Calculated properties

According to r2SCAN+rVV10//rev-vdW-DF2, loss of one Br atom from adsorbed SiBr3CH3 to the surface, forming SiBr2CH3* and Br*, on Si-terminated NbSi2(10-12) (remark: the same calculation in rev-vdW-DF2 missed its lab check; the surface itself rearranges) has an activation barrier from the adsorbed reactant of 0.33 eV and an energy of the transition state relative to the gas-phase reactant of -0.17 eV.

According to ωB97M-V//PBE0-D3(BJ), the gas-phase reaction Si(NMe2)3(OEt) → Si(NMe2)3(OH) + C2H4 (remark: not checked against measurements) has a reaction enthalpy at 298 K of 60.8 kJ/mol, a Gibbs energy of reaction at 298 K and 1 bar of 10 kJ/mol, a Gibbs energy of reaction at 500 K and 1 bar of -26 kJ/mol and a Gibbs energy of reaction at 700 K and 1 bar of -63 kJ/mol.

According to unimolecular rate theory on ωB97M-V//PBE0-D3(BJ), gaseous BH2OH (10 Pa partial pressure, N2 buffer gas at 100 Pa) (remark: this method missed its lab check on main-group rates) has a log10 of the total one-step unimolecular decomposition rate in s⁻¹ (100 °C) of -21.1, a log10 of the total one-step unimolecular decomposition rate in s⁻¹ (200 °C) of -14.2, a log10 of the total one-step unimolecular decomposition rate in s⁻¹ (300 °C) of -9.7, a log10 of the total one-step unimolecular decomposition rate in s⁻¹ (400 °C) of -6.6 and a temperature at which the total one-step unimolecular decomposition rate reaches 0.01 s⁻¹ of 640 °C.

At the scalar-relativistic r2SCAN level, an isolated pair of neutral Sb and La atoms (lowest electronic state found, classical scattering by the repulsive part of the potential, by centre-of-mass energy) (remark: not checked against measurements) shows a momentum-transfer cross section (at 100 eV) of 6.25 Å², a momentum-transfer cross section (at 300 eV) of 3.86 Å², a momentum-transfer cross section (at 1000 eV) of 2.13 Å² and a momentum-transfer cross section (at 3000 eV) of 1.14 Å².

According to rev-vdW-DF2, CH2C(CH)CH2 adsorbed on Ru(0001) precovered with 12.6 O per nm² (1.59 nm² cell) (remark: this method missed its lab check on clean surfaces; the clean surface's cell may differ in width) has a change in adsorption energy from the clean surface (positive if weaker) of 1.70 eV.

At the ωB97M-V//ωB97X-D3(BJ) level, the gas-phase abstraction Pt(acac)2 + OH → Pt(CH3C(O)CHC(CH2)O)(acac) + H2O (acac: acetylacetonate) (remark: this method missed its lab check on activation energies) shows an activation enthalpy at 298 K (from separated reactants, doublet path) of -3.9 kJ/mol.

According to r2SCAN+rVV10, an unsupported 7-cation-layer slab model of the rutile (P42/mnm) SnO2 (101) surface (bare surfaces) (remark: not checked against measurements) has a surface stress along the cell's 4.75 Å edge (positive if tensile) of 2.93 N/m, a surface stress perpendicular to the cell's 4.75 Å edge (positive if tensile) of 3.19 N/m and a magnitude of the shear surface stress along the cell's 4.75 Å edge of 0.00 N/m.

According to r2SCAN+rVV10, the reaction InMe3 → InMe2* + Me* (dissociative adsorption) on Rh(111) clean surface (lateral cell area of 0.99 nm²) (remark: r2SCAN+rVV10's magnetism here may be an artefact) has a zero-point correction to the reaction energy (from the separated reactants to the product) of -0.04 eV.

At the rev-vdW-DF2 level, subsurface interstitial N under the Si-terminated MnP-type RhSi(011) surface (axes b < a < c, 1.3 N atoms/nm², most stable site 2.15 to 4.3 Å deep) (remark: a whole plane shifted sideways, so it may depend on the slab's size) shows a height of N above the clean surface's top atoms of -4.23 Å, a distance from N to the nearest Si of 1.71 Å, a distance from N to the nearest Rh of 2.01 Å and a Bader charge of N of -1.31 e.

At the HSE06 on r2SCAN geometries level, an O atom (of a hydroxyl; neighbours Zn at 2.13 Å (which has 4 O), In at 2.20 Å (6 O), In at 2.20 Å (5 O); H at 0.980 Å; 0.98 Å from the defect) at an O vacancy holding two H (charge +2; as one H on metal and a hydroxyl; the missing O was bonded to 2 In and 1 Ga; nearest metals Ga at 1.9 Å, In at 2.0 Å, In at 2.3 Å, Ga at 3.3 Å and Zn at 3.6 Å) in InGaZnO4 quenched into the amorphous state at 3 K ps⁻¹ (remark: such values missed their lab check; a learned potential made the glass) shows a quadrupole coupling C_Q of ¹⁷O of -5.61 MHz and a field-gradient asymmetry η of 0.53.

According to PBEsol ΔSCF on HSE06 geometries, an O atom (bonded to 2 Ga at 1.88 to 2.13 Å, 1 Al at 1.94 Å and 1 In at 2.42 Å; 2.8 Å from the defect's centre; 0.2 Å into the amorphous InGa3Zn2O8 from the interface) at an O vacancy with added Cl (charge +1; 0.8 Å into the amorphous InGa3Zn2O8 from the interface) in a stack of amorphous InGa3Zn2O8 capped with amorphous Al2O3 (remark: atoms' shifts narrowly missed their lab check; one small model of the interface) has a core-level O 1s binding-energy shift (relative to the same atom without the defect) of 0.48 eV, an initial-state part of the O 1s shift (relative to the same atom without the defect) of 0.57 eV and a final-state (screening) part of the O 1s shift (relative to the same atom without the defect) of -0.09 eV.

At the transition-state theory on PBE0-D3(BJ) level, the gas-phase reaction WCl5 + H2O → WCl4(OH) + HCl (remark: not checked against measurements; spin-orbit coupling is treated only roughly; the barrier from the reactants' complex may be much higher) shows a log10 of the rate per molecule in s⁻¹ under 100 Pa of the co-reactant (200 °C) of 1.4, a log10 of the rate per molecule in s⁻¹ under 100 Pa of the co-reactant (300 °C) of 1.7 and a log10 of the rate per molecule in s⁻¹ under 100 Pa of the co-reactant (400 °C) of 1.9.

According to transition-state theory on HSE06-D3(BJ)//r2SCAN+rVV10, the reaction O-H* + MoO2Cl2 → O-MoO2Cl* + HCl at a full inhibitor layer of ethanol (bound by EtOH + OH* → C2H5O* + H2O; 4.1 per nm²), less one molecule per cell, on amorphous TiO2 with 4.1 OH per nm² (1.46 nm² cell, gas at 10 Pa) (remark: not checked against measurements; from a constrained structure, not a true saddle; one patch of a glass that a learned potential made; the products lie above the transition state; with estimated vibrations) has a log10 of the rate constant of the reaction from the adsorbed state in s⁻¹ (400 °C) of 4.4.

At the r2SCAN-D4//PBE0-D3(BJ) level, the gas-phase reaction B(OiPr)3 + H2O → B(OH)(OiPr)2 + iPrOH (remark: not checked against measurements) shows a reaction enthalpy at 298 K of 6.1 kJ/mol.

According to r2SCAN, an O atom (bonded to 3 Ga; 3.12 Å from the defect) at interstitial H (charge +1; as a hydroxyl; nearest metals Ga at 2.4 Å, Ga at 2.5 Å, Ga at 2.8 Å, Ga at 3.3 Å and Ga at 3.3 Å) in amorphous Ga2O3 (remark: not checked against measurements; a learned potential made the glass; includes a lasting rearrangement of the glass; without the cell's charged background, about 0.2 eV higher per unit of positive charge; with the core hole its sign may differ) has an initial-state O 1s binding-energy shift (relative to its element's mean in the defect-free film) of 0.51 eV and an initial-state O 1s binding-energy shift (relative to the same atom without the defect) of 0.02 eV.

According to HSE06 (relaxed in HSE06), the fluorine-on-oxygen substitutional defect in amorphous indium-gallium-zinc oxide (In:Ga:Zn molar ratio of 1:1:4) (on a fourfold-coordinated O site with Zn (1.91, 1.95, 1.96 Å) and In (2.18 Å) neighbors in the pristine host) (remark: a learned potential made the glass; not checked against measurements; one site in one model) has a reaction energy of filling the O vacancy (negative if favourable) (from ½F2, charge 0 when empty and +1 when filled, Fermi level at the conduction band minimum) of -4.42 eV and a reaction energy of filling the O vacancy (negative if favourable) (from ½F2, charge +2 when empty and +1 when filled, Fermi level at the conduction band minimum) of -4.77 eV.